Calculated properties

BaGe₃Pt₅ (Cmcm) / r2SCAN meta-GGA / main component Vzz of the EFG tensor at Ba: 3.60 ×10²¹ V/m² / quadrupole asymmetry parameter for barium: 0.86 / modulus of the barium nuclear quadrupole coupling e²Qq/h: 20.5 MHz / frequency of the uppermost Ba NQR line: 11.5 MHz
Nb₁₂Sn₃V (Pmmm) / r2SCAN meta-GGA / elastic tensor component C44: 54.0 GPa / elastic tensor component C55: 48.6 GPa / elastic tensor component C66: 58.1 GPa
NS₅Zr₄ (C2/m) / r2SCAN meta-GGA / elastic tensor component C44: 59.1 GPa / elastic tensor component C55: 41.5 GPa / elastic tensor component C66: 58.0 GPa / elastic tensor component C15: 3.3 GPa / elastic tensor component C25: -7.8 GPa / elastic tensor component C35: -10.8 GPa
AsMnNi (P6̄2m) / r2SCAN meta-GGA / relative change in magnetic moment per unit volumetric strain, (dM/M)/(dV/V): 0.80 / bulk modulus of elasticity: 117 GPa
CoPt₂Rh₆ (C2/m) / r2SCAN meta-GGA / bare plasma frequency ωpl: 5.26 eV / RMS Fermi velocity: 3.46 ×10⁵ m/s / figure of merit ρ0λ: 7.04 ×10⁻¹⁶ Ω m² / smallest principal plasma frequency: 4.92 eV / max. plasma freq.: 5.60 eV / figure of merit ρλ along the optimal transport axis: 6.43 ×10⁻¹⁶ Ω m²
CuNaO₄P (P2₁/c) / r2SCAN meta-GGA / calculated band-gap energy: 1.15 eV
Mg3Ir5B2 (P4/mbm) / r2SCAN meta-GGA / imaginary part of the interband dielectric function at 0.5 eV: 61 / imaginary part of the interband dielectric function at 0.75 eV: 33 / imaginary part of the interband dielectric function at 1 eV: 21 / imaginary part of the interband dielectric function at 1.25 eV: 12 / imaginary part of the interband dielectric function at 1.5 eV: 13 / imaginary part of the interband dielectric function at 2 eV: 11
InZn₁₂ (I4/mmm) / r2SCAN meta-GGA / per-atom electron population of the occupied Zn(3d) states: 10 / Zn 3d-band center vs. EF (occupied states): -7.93 eV / per-atom electron population of the occupied In(5s) states: 1.8 / In 5s-band center vs. EF (occupied states): -5.10 eV / per-atom electron population of the occupied In(5p) states: 3.0 / In 5p-band center vs. EF (occupied states): -3.77 eV
SrY3V4O16 (P-4m2) / r2SCAN meta-GGA / main component Vzz of the EFG tensor at Sr: 3.37 ×10²¹ V/m² / quadrupole asymmetry parameter for strontium: 0.00 / modulus of the strontium nuclear quadrupole coupling e²Qq/h: 24.8 MHz / frequency of the uppermost Sr NQR line: 4.14 MHz
CFe₂P₂Sc₂ (C2/m) / r2SCAN meta-GGA / elastic tensor component C44: 117 GPa / elastic tensor component C55: 54.3 GPa / elastic tensor component C66: 75.8 GPa / elastic tensor component C15: -27.7 GPa / elastic tensor component C25: 7.3 GPa / elastic tensor component C35: -49.5 GPa
K₂Mg[B₆O₇(OH)₆]₂·4H₂O (P1̄) / r2SCAN meta-GGA / hull distance: 0.0 meV/atom / energy of cohesion: 5.14 eV/atom / mass density: 2.05 g/cm3
Np₂PdRbS₄ (Cmcm), 237Np Mössbauer spectrum / r2SCAN meta-GGA / δ(Np) relative to NpAl₂: 17 mm/s
CeO₁₂Rb₂U₃ (R3̄m) / r2SCAN with spin–orbit coupling / VB spin splitting: 0.00 meV / VB spin-splitting coefficient α: 0.00 eV Å / conduction-electron spin splitting: 0.00 meV / conduction-band spin-splitting coefficient α: 0.00 eV Å
IK₃O₅ (P4/nmm) / HSE06 hybrid DFT / calculated minimum direct energy gap: 3.26 eV / calculated Eg (with SOC): 3.26 eV / calculated lowest direct bandgap including spin-orbit interaction: 3.26 eV
Au₂La₅Ni (Pbam) / r2SCAN meta-GGA / 450 nm reflectance: 48 % / 550 nm reflectance: 64 % / 633 nm reflectance: 65 % / 650 nm reflectance: 65 %
ilmenite-type GeMgO₃ (R3̄) / r2SCAN shifted to the HSE06 gap / n(E ⊥ c) at 589 nm: 1.83 / index of refraction along c at a wavelength of 589 nm: 1.79; vs experiment: GeMgO3 (phase not stated): refractive index 1.755 (at 589 nm, middle principal value), refractive index 1.741 (at 589 nm, least principal value)